Calculated properties

Task: estimate the DFT-r2SCAN result for the 193Ir Mössbauer spectrum of Ni2Ru2Ir5 [P-1].
Answer: average Mössbauer isomer shift (IS) referenced to iridium metal 0.61 mm/s

Q: What does DFT-r2SCAN give for the 193Ir Mössbauer spectrum of Ag1 Ca2 Ir3 Sn4 [No. 115]?
A: The average Mössbauer isomer shift (IS) referenced to iridium metal is 0.13 mm/s.

Task: estimate the DFT-r2SCAN result for the 193Ir Mössbauer spectrum of Ga4 Ir3 Pd1 Sr2 [No. 115].
Answer: average Mössbauer isomer shift (IS) referenced to iridium metal 0.71 mm/s

Task: estimate the DFT-r2SCAN result for the 193Ir Mössbauer spectrum of Ir2 W1 [No. 63].
Answer: average Mössbauer isomer shift (IS) referenced to iridium metal 0.53 mm/s

Task: estimate the DFT-r2SCAN result for the 193Ir Mössbauer spectrum of As3 Ir4 La2 Sn1 [No. 115].
Answer: average Mössbauer isomer shift (IS) referenced to iridium metal -0.57 mm/s

Task: estimate the DFT-r2SCAN result for the 193Ir Mössbauer spectrum of NiIr2Ga3 [P-3m1].
Answer: average Mössbauer isomer shift (IS) referenced to iridium metal -0.66 mm/s

Task: estimate the DFT-r2SCAN result for the 193Ir Mössbauer spectrum of Ti6Ir7Al16 [Fm-3m].
Answer: average Mössbauer isomer shift (IS) referenced to iridium metal 0.88 mm/s

Q: What does DFT-r2SCAN give for the 193Ir Mössbauer spectrum of B2 Ir5 Mn2 Si1 [No. 127]?
A: The average Mössbauer isomer shift (IS) referenced to iridium metal is -0.50 mm/s.

Q: What does DFT-r2SCAN give for the 193Ir Mössbauer spectrum of Ir3 P4 Ru1 Y2 [No. 115]?
A: The average Mössbauer isomer shift (IS) referenced to iridium metal is 0.32 mm/s.

Q: What does DFT-r2SCAN give for the 193Ir Mössbauer spectrum of Ge1 Ir1 Te1 [No. 4]?
A: The average Mössbauer isomer shift (IS) referenced to iridium metal is -0.30 mm/s.

Task: estimate the DFT-r2SCAN result for the 193Ir Mössbauer spectrum of Ag1 Ir3 Y4 [No. 166].
Answer: average Mössbauer isomer shift (IS) referenced to iridium metal 1.66 mm/s

Q: What does DFT-r2SCAN give for the 193Ir Mössbauer spectrum of SrIr6SiSb3 [P-6m2]?
A: The average Mössbauer isomer shift (IS) referenced to iridium metal is -1.41 mm/s.

Q: What does DFT-r2SCAN give for the 193Ir Mössbauer spectrum of Ca2 Ge3 Ir4 Si1 [No. 115]?
A: The average Mössbauer isomer shift (IS) referenced to iridium metal is 0.33 mm/s.

Q: What does DFT-r2SCAN give for the 193Ir Mössbauer spectrum of Zr6TaIr5 [Cmmm]?
A: The average Mössbauer isomer shift (IS) referenced to iridium metal is 1.52 mm/s.

Q: What does DFT-r2SCAN give for the 193Ir Mössbauer spectrum of Ir3 La8 Pt2 [No. 2]?
A: The average Mössbauer isomer shift (IS) referenced to iridium metal is 3.19 mm/s.

Q: What does DFT-r2SCAN give for the 193Ir Mössbauer spectrum of Ir4 Ta3 V1 [No. 10]?
A: The average Mössbauer isomer shift (IS) referenced to iridium metal is 1.01 mm/s.